Calculated properties

BN in F-43m
functional: r²SCAN+rVV10
D_calc: 3.51 g/cm3
E_compound − E_competing phases: 22 meV atom⁻¹
energy of cohesion: 6.94 eV per atom
lab value: density 3.43 g/cm³ (c-BN, diamond-like), cohesive energy 309 kcal/mol (cubic, four-coordinate structure)

IrFeSb5Te in C2/m, No. 12
functional: r2SCAN
D_calc: 8.34 g/cm3
E_compound − E_competing phases: 40 meV atom⁻¹
energy of cohesion: 3.54 eV per atom

Al2GaFeMg2O8 in C2221, No. 20
functional: r²SCAN+U
D_calc: 4.32 g/cm3
E_compound − E_competing phases: 9 meV atom⁻¹

ZnK3CsO3 in Cc, No. 9
functional: r2SCAN
D_calc: 3.48 g/cm3
energy of cohesion: 3.00 eV per atom

W2HgSmO8 in P-1, No. 2
functional: r2SCAN
D_calc: 7.57 g/cm3
E_compound − E_competing phases: 33 meV atom⁻¹

NiFe3 in R-3m, No. 166
functional: r2SCAN
D_calc: 8.18 g/cm3
E_compound − E_competing phases: 20 meV atom⁻¹
energy of cohesion: 4.70 eV per atom
Fermi-level density of states: 0.53 per eV per atom

CdTe2 in Pnnm
functional: r2SCAN
D_calc: 6.28 g/cm3
E_compound − E_competing phases: 102 meV atom⁻¹
energy of cohesion: 2.15 eV per atom

MgCuAs in I-4c2
functional: r2SCAN
D_calc: 5.44 g/cm3
E_compound − E_competing phases: 31 meV atom⁻¹
energy of cohesion: 3.24 eV per atom